Simulation summary

In4AgAu7Bi2Sb2 (Cm); PET-OMAD-S (machine-learned potential) (remark: doubtful: the cell and its end members may not have kept one structure); ΔE<sub>mix</sub> vs. Amm2 In<sub>2</sub>Au<sub>4</sub>BiSb and Amm2 In<sub>2</sub>Ag<sub>4</sub>BiSb 0.722 meV/atom